| Crystal | Case | Theory | Remark | Result |
|---|---|---|---|---|
| gaseous ZrCl3(OCH2CF3) | name: trichloro(2,2,2-trifluoroethoxo)zirconium | binary-encounter-Bethe (BEB) theory on G0W0 levels//ωB97X-D3(BJ) | not checked against measurements | peak total electron-impact ionization cross section 22.4 Å²; electron energy at the peak of the ionization cross section 84 eV |
| gaseous Cu(N2) | name: (dinitrogen)copper | binary-encounter-Bethe (BEB) theory on G0W0 levels//ωB97X-D3(BJ) | not checked against measurements | peak total electron-impact ionization cross section 7.64 Å²; electron energy at the peak of the ionization cross section 91 eV |
| gaseous InMe | name: methylindium | binary-encounter-Bethe (BEB) theory on Hartree-Fock orbitals with an ωB97M-V threshold | this method missed its lab check | peak total electron-impact ionization cross section 7.89 Å² |
| gaseous SOF3 | name: trifluorooxosulfur | binary-encounter-Bethe (BEB) theory on Hartree-Fock orbitals with an ωB97M-V threshold | this method missed its lab check | peak total electron-impact ionization cross section 6.26 Å² |